First-principles data

MoOF adsorbed on Mo(110) precovered with 7.1 N per nm², 1.12 nm² cell; rev-vdW-DF2 (remark: the layer rearranges into a higher form than its reference, and a lower one may exist); net charge of the adsorbed species by Bader analysis: -0.49 e; work function change upon adsorption, ΔΦ: 0.30 eV; highest harmonic wavenumber of the adsorbate: 626 cm-1
AlMe2Cl adsorbed on bare α-quartz SiO2(0001), closed by siloxane bridges, molecularly adsorbed at 0.70 per nm²; r²SCAN+rVV10; net charge of the adsorbed species by Bader partitioning: 0.04 e; vacuum level shift upon adsorption: 0.50 eV
Zr(NMe2)4 adsorbed on bare Ni(111), coverage 1.20 per nm², intact; r²SCAN+rVV10; net charge of the adsorbed species by Bader partitioning: 0.01 e; adsorption-induced work function change: -1.77 eV; absolute value of the Hirshfeld magnetic moment on the adsorbate: 0.02 Bohr magnetons
CH3CH2CHC on the Si-terminated (111) surface of C54-phase TiSi2; rev-vdW-DF2; net charge of the adsorbed species by Bader analysis: -1.57 e; work function change upon adsorption at one adsorbate per 1.36 nm²: -0.34 eV; highest harmonic wavenumber of the adsorbate: 3009 cm-1
CF4/(2×2)-O/Ru(0001) with a quarter monolayer of hcp-site O, molecularly adsorbed at 0.99 per nm²; r²SCAN+rVV10; net charge of the adsorbed species by Bader partitioning: -0.03 e; adsorption-induced work function change: -0.26 eV
Sc(C2H4)Cp2 adsorbed on Al/Sc-terminated Al3Sc(111); rev-vdW-DF2; net charge of the adsorbed species by Bader analysis: -0.60 e; work function change upon adsorption at one adsorbate per 2.03 nm²: -0.52 eV; highest harmonic wavenumber of the adsorbate: 3152 cm-1
N2 adsorbate on a fluorinated m-HfO2(-111) slab, 18.3 F atoms/nm², molecularly adsorbed at 0.76 per nm²; r²SCAN+rVV10 (remark: the surface is metastable, as it has a lower form); net charge of the adsorbed species by Bader partitioning: 0.02 e; vacuum level shift upon adsorption: -0.15 eV
CH3CH2CH2 adsorbed on Pt(111); rev-vdW-DF2; net charge of the adsorbed species by Bader analysis: 0.08 e; work function change upon adsorption at one adsorbate per 1.29 nm²: -0.53 eV; highest harmonic wavenumber of the adsorbate: 3018 cm-1